First-principles data

formula  space group  system  method  result
ordered ZnS<sub>0.5</sub>Se<sub>0.5</sub>  P3m1  +2.25% equibiaxial strain in (0001), other strain components zero  Stillinger-Weber (force field)  energy relative to the unstrained structure 11.88 meV/atom; mean in-plane stress (negative in compression) 3.786 GPa
RbAu3S2  C2/m  -0.75% uniaxial strain along [010]  GGA-PBE  energy relative to the unstrained structure 0.823 meV/atom; uniaxial stress σ (positive in tension) -1.111 GPa